ordered SnS1.5Se0.5 (Cm), isolated sheet, 2 monolayers
functional: PBE+D3(BJ)
orientationally averaged effective hole mass (harmonic average): 0.435 m₀